Calculated properties

InP, Sc replacing In, charge 0, atom: P with 1 Sc at 2.55 Å and 3 In at 2.56 Å, 2.5 Å from the defect | HSE06 ΔSCF on r2SCAN geometries (remark: such values missed their lab check, which had only other elements; one k-point can split like atoms by about 0.3 eV) | P 2p core-level shift relative to the perfect crystal -0.26 eV